Computed values

the gas-phase reaction ZrCl4(py) → ZrCl4 + pyridine (py: pyridine) was studied in r2SCAN-D4//PBE0-D3(BJ) (remark: not checked against measurements), where its bond dissociation enthalpy at 298 K equals 89.2 kJ/mol. the gas-phase reaction NBr3 → NBr2 + Br was studied in ωB97M-V//PBE0-D3(BJ) (remark: not checked against measurements), where its bond dissociation enthalpy at 298 K equals 108.0 kJ/mol, its Gibbs energy of reaction at 298 K and 1 bar equals 67 kJ/mol, its Gibbs energy of reaction at 500 K and 1 bar equals 39 kJ/mol and its Gibbs energy of reaction at 700 K and 1 bar equals 11 kJ/mol. Within CCSD(T)//PBE0-D3(BJ), the gas-phase reaction BCl2(OEt) → BCl(OEt) + Cl (remark: not checked against measurements) is found to have a bond dissociation enthalpy at 298 K of 496.3 kJ/mol. the gas-phase reaction Be(OMe)2 → Be(OMe) + OMe was studied in PBE0-D3(BJ) (remark: not checked against measurements), where its bond dissociation enthalpy at 298 K equals 479.4 kJ/mol and its reaction entropy at 298 K and 1 bar equals 126 J/(mol K). Within PBE0-D3(BJ), the gas-phase reaction ReCp(vtms)(CO)2 → ReCp(CO)2 + SiMe3(vinyl) (vtms: vinyltrimethylsilane) (remark: not checked against measurements) is found to have a bond dissociation enthalpy at 298 K of 231.3 kJ/mol and a reaction entropy at 298 K and 1 bar of 199 J/(mol K). Within ωB97M(2)//PBE0-D3(BJ), the gas-phase reaction AlMe2(NH2) → AlMe2 + NH2 (remark: not checked against measurements) is found to have a bond dissociation enthalpy at 298 K of 464.1 kJ/mol. Within r2SCAN-D4//PBE0-D3(BJ), the gas-phase reaction Sn(C5Me5)2 → Sn(C5Me5) + C5Me5 (remark: not checked against measurements) is found to have a bond dissociation enthalpy at 298 K of 215.9 kJ/mol. Within ωB97M(2)//PBE0-D3(BJ), the gas-phase reaction SiH3(NH2) → SiH2(NH2) + H is found to have a bond dissociation enthalpy at 298 K of 381.4 kJ/mol. the gas-phase reaction GaH3(NMe3) → GaH3 + NMe3 was studied in PBE0-D3(BJ) (remark: this method missed its lab check), where its bond dissociation enthalpy at 298 K equals 103.6 kJ/mol and its reaction entropy at 298 K and 1 bar equals 149 J/(mol K). Within CCSD(T)//PBE0-D3(BJ), the gas-phase reaction BH2(NMe2) → BH2 + NMe2 (remark: not checked against measurements) is found to have a bond dissociation enthalpy at 298 K of 553.9 kJ/mol. the gas-phase reaction WF4(OH)2 → WF4(OH) + OH was studied in CCSD(T)//PBE0-D3(BJ) (remark: not checked against measurements), where its bond dissociation enthalpy at 298 K equals 372.5 kJ/mol. Within PBE0-D3(BJ), the gas-phase reaction SnH3(NEt2) → SnH3 + NEt2 (remark: not checked against measurements) is found to have a bond dissociation enthalpy at 298 K of 233.2 kJ/mol and a reaction entropy at 298 K and 1 bar of 168 J/(mol K). Within PBE0-D3(BJ), the gas-phase reaction MoCl5 → MoCl4 + Cl is found to have a bond dissociation enthalpy at 298 K of 181.7 kJ/mol and a reaction entropy at 298 K and 1 bar of 137 J/(mol K). the gas-phase reaction Cu(hfac)(vtms) → Cu(hfac) + SiMe3(vinyl) (hfac: hexafluoroacetylacetonato, vtms: vinyltrimethylsilane) was studied in CCSD(T)//PBE0-D3(BJ), where its bond dissociation enthalpy at 298 K equals 189.1 kJ/mol. the gas-phase reaction Ta(nPr)F4 → TaF4 + nPr was studied in PBE0-D3(BJ), where its bond dissociation enthalpy at 298 K equals 268.9 kJ/mol and its reaction entropy at 298 K and 1 bar equals 185 J/(mol K). Within r2SCAN-D4//PBE0-D3(BJ), the gas-phase reaction GaH2(iPr) → GaH2 + iPr (remark: not checked against measurements) is found to have a bond dissociation enthalpy at 298 K of 248.7 kJ/mol.